## monoclinic GaCoNa<sub>2</sub>O<sub>4</sub> (space group C2/m, monoclinic), +1.6% uniaxial strain along [010]
PBEsol results
remark: without LO-TO splitting
maximum zone-center phonon frequency (no LO-TO splitting): 560 cm-1

## orthorhombic BiCuBr<sub>4</sub> (space group Cmmm, orthorhombic)
SevenNet-l3i5 (machine-learned potential) results
remark: doubtful: it relaxed to a cell whose proportions differ from the given one's by over 8%; without LO-TO splitting
maximum zone-center phonon frequency (no LO-TO splitting): 172 cm-1